Q: What does r2SCAN+rVV10 give for the reaction O-[C4H12NSi]* + WF6 → O-WF5* + [C4H12NSi]F at a full inhibitor layer of bis(dimethylamino)dimethylsilane (bound by SiMe2(NMe2)2 + H* → SiC4H12N* + C2H7N; 1.8 per nm²) on amorphous Al2O3 with 7.2 OH per nm² (1.11 nm² cell) (remark: an unconfirmed saddle; one patch of a glass that a learned potential made; the slab has a lower form)?
A: The Bader charge of the reacting O atom at the transition state is -1.26 e, the Bader charge of the reacting Si atom at the transition state is 3.09 e, the Bader charge of the reacting W atom at the transition state is 3.38 e and the Bader charge of the reacting F atom at the transition state is -0.77 e.

Task: estimate the r2SCAN result for manganese substituting for zinc in wurtzite ZnO in P63mc (lowest-energy configuration for each charge state) (remark: not checked against measurements).
Answer: isotropic principal value of the elastic dipole (positive if it expands the crystal) (charge 0) 2.5 eV

Q: What does r2SCAN give for Ru (hcp) sigma-7 (21-30)[0001] symmetric tilt boundary containing Cu (Ru-site substitution, d = 3.1 Å from the GB plane, GB area per solute 0.61 nm²) (remark: this method missed its lab check)?
A: The segregation energy from a substitutional site in bulk Ru (negative if bound) is -0.38 eV.

Q: What does r2SCAN give for the (110) antiphase boundary in ZnSe in F-43m (after lateral sliding from ideal registry, at −3% strain along the plane normal, accounting for work done against the constant load)?
A: The expansion normal to the fault is 0.13 Å.

Task: estimate the ωB97M-V/C-PCM//B3LYP-D4 result for the aqueous cleavage of the Si-O bond of SiF-O at a corner of the cube Si8O12, whose other corners bear H (a cluster model of SiO2) by water (3 further explicit waters, in pure water, associative path) (remark: this method missed its lab check; the change with temperature is unreliable).
Answer: log10 of the Eyring rate per bond in s⁻¹ (80 °C, in pure water) 1.4 and log10 of the Eyring rate per bond in s⁻¹ (160 °C, in pure water) 1.9

Task: estimate the B2GP-PLYP-D3(BJ)//ωB97X-D3(BJ) result for the gas-phase ion-pair formation e⁻ + TiF2Cl → TiFCl⁺ + F⁻ + e⁻ (remark: not checked against measurements).
Answer: thermochemical threshold energy at 0 K 10.85 eV

Q: What does B3LYP-D4/C-PCM give for Si(NH2)(OH)2-NH2 (silicon nitride cluster model) + H2O at the first intermediate of H3PO4-assisted Si-N cleavage in aqueous solution (3 further explicit waters, etchant at 1 mol/L, associative path; at this point: adduct)?
A: The Si-N distance (bond to the leaving group) is 1.950 Å.

Task: estimate the PBEsol + Landauer transport result for Si-doped Σ5 (210)[001] symmetric tilt grain boundary in fcc Rh (solute in place of Rh, solute density per area 6.19 nm⁻²) (remark: the same calculation in r2SCAN missed its lab check on pure metals' clean boundaries; the solute changed the boundary's structure; may not be converged).
Answer: specific resistance added to the clean boundary's 0.177 fΩ m², specific resistance 0.494 fΩ m², mean electron reflection probability 53.7 % and Landauer conductance per area 1.086 ×10¹⁵ S/m²

Q: What does r2SCAN + a Boltzmann size-effect model give for Os2Al3 in I4/mmm ((100) top surface, current in that plane and perpendicular to [010], single crystal with fully diffuse surfaces) (remark: not checked against measurements; its bulk resistivity comes from a calculation that missed its lab check)?
A: The square-wire resistivity at 295 K (5 nm wide) is 143 μΩ cm, the square-wire resistivity at 295 K (10 nm wide) is 89.2 μΩ cm and the square-wire resistivity at 295 K (20 nm wide) is 63.6 μΩ cm.

Q: What does optB88-vdW//r2SCAN+rVV10 give for the reaction N-H* + HfCp(NMe2)3 → N-Hf(C5H5)(NMe2)2* + HNMe2 (HfCp(NMe2)3 = (cyclopentadienyl)tris(dimethylamido)hafnium) at a full inhibitor layer of trichloro(propyl)silane (bound by Si(nPr)Cl3 + H* → SiC3H7Cl2* + HCl; 2.6 per nm²) on amorphous Si3N4 with 4.3 NH2 and 4.3 NH per nm² (1.16 nm² cell) (remark: not checked against measurements; from a constrained structure, not a true saddle; its edge-sharing tetrahedra may be unusually reactive; one patch of a glass that a learned potential made; the slab has a lower form)?
A: The transition-state energy (relative to the separated reactants) is 2.50 eV, the activation barrier (from the adsorbed state) is 3.58 eV and the shift of the transition-state energy by the inhibitor (inhibited less uninhibited surface, each at its best site) is 3.11 eV.

Task: estimate the PBEsol on r2SCAN geometries result for Mo solute in ZrN in Fm-3m (Δμ_i ≤ 0 and vacancy E_f ≥ 0 as the only bounds on the rich limits, no limits from other compounds) (remark: the same calculation in r2SCAN missed its lab check).
Answer: equilibrium activation energy of diffusion by Zr vacancies, from its most stable site (Zr-rich) 6.91 eV and equilibrium activation energy of diffusion by Zr vacancies, from its most stable site (N-rich) 3.94 eV

Q: What does HSE06 band edges on the r2SCAN+rVV10 line-up give for a shorted PbTiO3-based FeCAP (P4mm phase, (001) orientation) with Ag(001) electrodes (17 cation planes thick, ending in TiO2, fcc Ag strained to fit the film, abrupt single-domain model) (remark: this method missed its lab check; the electrode is strained by up to 5.0%; carriers spilled into the film in r2SCAN+rVV10, so barriers and fields reflect a pinned band edge, not the interface)?
A: The electron barrier (interface that the polarization points away from) is 1.16 eV, the electron barrier (interface that the polarization points toward) is -0.03 eV, the hole barrier (interface that the polarization points away from) is 1.68 eV and the hole barrier (interface that the polarization points toward) is 2.87 eV.